cesium barium cadmium antimonide (Cs2BaCdSb2) [#26] / r²SCAN+rVV10 / mass density: 5.39 g/cm3 / ΔE vs. competing phases: -6 meV atom⁻¹ / cohesion energy: 2.58 eV per atom
titanium sulfide (TiS3) [#11] / an independent-particle absorption spectrum (r²SCAN+D4, shifted to HSE06's gap) / electronic contribution to the relative permittivity at the independent-particle level: 9.52 / Δn(ω→0) in the IPA: 0.442 / n(0) (IPA): 3.09 / calculated absorption onset offset E_onset − Eg: 0.57 eV